Crystal & System & Functional & Remark & Result \\
\hline
extra O atom at an interstitial site near the amorphous Al$_2$O$_3$/amorphous InGaZnO$_4$ interface & on the a-InGaZnO$_4$ side, 0.5 Å from interface 1, bonds: 1 O at charge +2, 2 Ga and 1 Zn at charge -2 & DFT-r2SCAN & one site in one model; a metastable level in HSE06; the glass itself may hold the carrier; includes a wider rearrangement of the stack; the defect moves or rebonds away from this site; the same calculation in HSE06 missed its lab check & transition level above valence band of amorphous InGaZnO4 (0/-1) 0.71 eV \\
O vacancy with extra NH, near the a-SiO$_2$/a-InGaZnO$_4$ interface & 1.2 Å into the a-InGaZnO$_4$ from interface 2 & TASK & one site in one model; one charge is only metastable; the glass itself may hold the carrier; the same calculation in HSE06 missed its lab check & transition level above valence band of amorphous InGaZnO4 (+1/0) -0.72 eV \\